DFT results

[r²SCAN] Co7In intermetallic (space group Fm-3m, no. 225), external pressure of 7.5 GPa: DOS near EF (about ±0.2 eV) = 0.783 states/eV per atom, spin polarization P close to the Fermi level = -65.99 %, maximum site-projected spin moment = 1.927 Bohr magnetons
[r2SCAN+rVV10] zinc cobalt selenide ZnCoSe2 (space group P-4m2, no. 115) (remark: not the ground state): DOS near EF (about ±0.2 eV) = 0.072 states/eV per atom, spin polarization P close to the Fermi level = -0.77 %, Hill shear modulus = 16.44 GPa, VRH Young's modulus = 40.74 GPa, elastic stiffness constant C11 = 80.04 GPa, elastic stiffness constant C12 = 11.95 GPa
[PBEsol+SOC] ruthenium nitride Ru2N (space group I41/amd, no. 141): DOS near EF (about ±0.2 eV) = 1.209 states/eV per atom
[r²SCAN] dysprosium copper oxide Dy2CuO4 (space group I4/mmm, no. 139): DOS near EF (about ±0.2 eV) = 0.511 states/eV per atom, spin polarization P close to the Fermi level = -83.89 %, maximum site-projected spin moment = 4.876 Bohr magnetons